{"compound": "NH2* + NH* formation from NH2NH* on the (10-11) plane of ε-TaN with a terminating N layer", "method": "harmonic transition-state theory on rev-vdW-DF2", "remark": "this method missed its lab check on barriers", "log10(k1/s⁻¹), forward step, T = 200 °C": 10.7, "log10(k1/s⁻¹), forward step, T = 300 °C": 11.2, "log10(k1/s⁻¹), forward step, T = 400 °C": 11.6, "log10 kb (s⁻¹ per site, unit coverages) at 300 °C": -15.7}
{"compound": "CH3N* → CH3* + N* on Mo(110)", "method": "harmonic transition-state theory on optB88-vdW//rev-vdW-DF2", "remark": "the same calculation in rev-vdW-DF2 missed its lab check on barriers", "log10(k1/s⁻¹), forward step, T = 200 °C": -2.4, "log10(k1/s⁻¹), forward step, T = 300 °C": 0.3, "log10(k1/s⁻¹), forward step, T = 400 °C": 2.3, "log10 kb (s⁻¹ per site, unit coverages) at 300 °C": -4.0}